First-principles data

We ran r2SCAN on orthorhombic ordered Ag₂CdIn₀.₅Ga₀.₅ [Cmmm] (remark: doubtful: two programs disagree under PBEsol) and found that its lattice constant b is 7.674 Å. We ran PET-MAD-S 1.6 (machine-learned potential) on CdPb4S2Se3 [Imm2] and found that its V/N is 36 Å^3/atom.